Simulation summary

| Formula | Symmetry | Case | Functional | Remark | ³¹P Fermi contact hyperfine constant [MHz] | b(³¹P) (A∥ = a + 2b) [MHz] |
|---|---|---|---|---|---|---|
| zinc-blende InP | - | S_P-V_P complex, charge +1, spin 1/2, about C1 symmetry, nucleus: P with 4 In at 2.55 to 2.57 Å, 2.57 Å from the atom with the most spin | HSE | this charge is never the stable one; the isotropic part lacks core polarization | 115 | 17.8 |
| zinc-blende GaP | F-43m | Mg_Ga-V_P complex, charge +1, spin 1/2, about C3v symmetry, nucleus: P with 4 Ga at 2.36 Å, 5.77 Å from the atom with the most spin, mean of 6 alike | PBEsol on HSE06 geometries | this charge is never the stable one; the isotropic part lacks core polarization; in a test radical the isotropic part was over 25% off the all-electron value | 15.0 | 1.40 |
| N2OSi2 | Cmc21 | B_Si-P_Si complex, charge -1, spin 1/2, about C1 symmetry, nucleus: P with 1 O at 1.65 Å and 3 N at 1.68 to 1.74 Å, part of the defect and with the most spin | DD-PBE0 on HSE06 geometries | this charge is never the stable one; the isotropic part lacks core polarization | 1614 | 125 |
| HfO4Si | I41/amd | P_Si-V_O complex, charge 0, spin 1/2, about Cs symmetry, nucleus: P with 3 O at 1.61 to 1.64 Å, part of the defect, 3.06 Å from the atom with the most spin | r²SCAN on HSE06 geometries | this charge is never the stable one; the isotropic part lacks core polarization | 1139 | 38.5 |